When amorphous Ti85W8Zr7 oxide is calculated with r2SCAN+rVV10 (remark: a learned potential made the glass), the vibrational specific heat (harmonic, T = 100 K) is 0.216 J/(g K), the vibrational specific heat (harmonic, T = 150 K) is 0.346 J/(g K), the vibrational specific heat (harmonic, T = 200 K) is 0.450 J/(g K), the vibrational specific heat (harmonic, T = 250 K) is 0.529 J/(g K), the vibrational specific heat (harmonic, T = 300 K) is 0.587 J/(g K) and the vibrational specific heat (harmonic, T = 400 K) is 0.663 J/(g K).
When amorphous Ge-Te-Sn-Se (35 at.% Te, 15 at.% Sn and 15 at.% Se, balance Ge) is calculated with r2SCAN+rVV10 (remark: a learned potential made the glass), the vibrational specific heat (harmonic, T = 500 K) is 0.247 J/(g K) and the vibrational specific heat (harmonic, T = 600 K) is 0.248 J/(g K).
When amorphous Si85Ba15 oxynitride with 52% N is calculated with r2SCAN+rVV10 (remark: a learned potential made the glass), the vibrational specific heat (harmonic, T = 500 K) is 0.735 J/(g K) and the vibrational specific heat (harmonic, T = 600 K) is 0.783 J/(g K).
We ran r2SCAN+rVV10 on amorphous In71Ga16Mg13 oxide (remark: a learned potential made the glass) and found that its vibrational specific heat (harmonic, T = 100 K) is 0.175 J/(g K), its vibrational specific heat (harmonic, T = 150 K) is 0.258 J/(g K), its vibrational specific heat (harmonic, T = 200 K) is 0.322 J/(g K), its vibrational specific heat (harmonic, T = 250 K) is 0.368 J/(g K), its vibrational specific heat (harmonic, T = 300 K) is 0.401 J/(g K) and its vibrational specific heat (harmonic, T = 400 K) is 0.442 J/(g K).
When amorphous silicon aluminum calcium oxide (Si0.66Al0.22Ca0.12O1.77) is calculated with r2SCAN+rVV10 (remark: a learned potential made the glass; the cells have voids), the vibrational specific heat (harmonic, T = 500 K) is 0.961 J/(g K) and the vibrational specific heat (harmonic, T = 600 K) is 1.02 J/(g K).
When amorphous Te-Se-Ge (19 at.% Se and 5 at.% Ge, balance Te) is calculated with r2SCAN+rVV10 (remark: a learned potential made the glass), the vibrational specific heat (harmonic, T = 100 K) is 0.178 J/(g K), the vibrational specific heat (harmonic, T = 150 K) is 0.196 J/(g K), the vibrational specific heat (harmonic, T = 200 K) is 0.204 J/(g K), the vibrational specific heat (harmonic, T = 250 K) is 0.208 J/(g K), the vibrational specific heat (harmonic, T = 300 K) is 0.210 J/(g K) and the vibrational specific heat (harmonic, T = 400 K) is 0.213 J/(g K).
When amorphous Hf-Ta-O (cation ratio Hf:Ta = 80:20) is calculated with r2SCAN+rVV10 (remark: a learned potential made the glass), the vibrational specific heat (harmonic, T = 500 K) is 0.324 J/(g K) and the vibrational specific heat (harmonic, T = 600 K) is 0.335 J/(g K).
We ran r2SCAN+rVV10 on amorphous tin gallium silicon oxide (Sn0.55Ga0.25Si0.2O1.875) (remark: a learned potential made the glass) and found that its vibrational specific heat (harmonic, T = 500 K) is 0.525 J/(g K) and its vibrational specific heat (harmonic, T = 600 K) is 0.546 J/(g K).